{"formula": "underdense amorphous InGaZnO4 of density 4.75 g/cm³", "case": "In atom (bonded to 5 O; 3.32 Å from the defect) at interstitial H (charge -1; as H on metal; nearest metals Zn at 1.7 Å, In at 2.2 Å, In at 2.2 Å, Ga at 2.9 Å and In at 3.3 Å)", "xc": "r2SCAN", "remark": "not checked against measurements; a learned potential made the glass; usually not the lowest form at this charge; includes a lasting rearrangement of the glass; without the cell's charged background, about 0.2 eV higher per unit of positive charge; with the core hole its sign may differ", "initial-state In 1s binding-energy shift (relative to its element's mean in the defect-free film) [eV]": -0.12, "initial-state In 1s binding-energy shift (relative to the same atom without the defect) [eV]": -0.05}